Within transition-state theory on optB88-vdW//r2SCAN+rVV10, the reaction [C6H5N]H* + AlMe2(OiPr) → [C6H5N]AlMe(OiPr)* + CH4 (AlMe2(OiPr) = isopropoxodimethylaluminium) at a full inhibitor layer of aniline (bound by aniline + OH* → C6H6N* + H2O; 4.5 per nm²), less one molecule per cell, on amorphous Al$_{2}$O$_{3}$ film surface with an areal OH density of 7.2/nm² (1.11 nm² cell, gas at 10 Pa) (remark: not checked against measurements; one patch of a glass that a learned potential made; the slab has a lower form; with estimated vibrations) is found to have a log10 of the rate constant of the reaction from the adsorbed state in s⁻¹ (250 °C) of 3.6.
The reaction O-[C5H13O2Si]* + Ru(EtCp)2 → O-Ru(EtCp)* + [C5H13O2Si]EtCp* (Ru(EtCp)2 = bis(ethylcyclopentadienyl)ruthenium) at a full inhibitor layer of trimethoxy(propyl)silane (bound by Si(nPr)(OMe)3 + H* → SiC5H13O2* + CH4O; 2.3 per nm²), less one molecule per cell, on hydroxylated monoclinic ZrO$_{2}$ ($\bar{1}$11) surface with a bridging OH density of 4.5 nm⁻² (1.33 nm² cell, gas at 10 Pa) was studied in transition-state theory on rev-vdW-DF2//r2SCAN+rVV10 (remark: not checked against measurements; with estimated vibrations), where its log10 of the rate constant of the reaction from the adsorbed state in s⁻¹ (250 °C) equals -23.7.
Within transition-state theory on rev-vdW-DF2//r2SCAN+rVV10, the reaction [C2H3O2]* + WF6 → F* + [C2H3O2]WF5 at a full inhibitor layer of acetic acid (bound by AcOH + NH2* → C2H3O2* + NH3; 4.3 per nm²) on NH$_{2}$/NH-terminated amorphous Si$_{3}$N$_{4}$ (4.3 NH$_{2}$/nm², 4.3 NH/nm²) (1.16 nm² cell, gas at 10 Pa) (remark: not checked against measurements; a higher saddle may lie on the way; from a constrained structure, not a true saddle; its edge-sharing tetrahedra may be unusually reactive; one patch of a glass that a learned potential made; the slab has a lower form; with estimated vibrations) is found to have a log10 of the rate constant of the reaction from the adsorbed state in s⁻¹ (400 °C) of 1.6.
Within transition-state theory on ωB97M-V//r2SCAN+rVV10, the reaction AlMe3 → AlC2H6* + CH3* (AlMe3 = trimethylaluminium) on amorphous SiO$_{2}$ film surface with an areal OH density of 4.1/nm² (1.45 nm² cell, gas at 10 Pa) (remark: r2SCAN+rVV10 missed its lab check on sticking probabilities; one patch of a glass that a learned potential made; the slab has a lower form; with estimated vibrations) is found to have a log10 of the rate constant of the reaction from the adsorbed state in s⁻¹ (250 °C) of -12.1.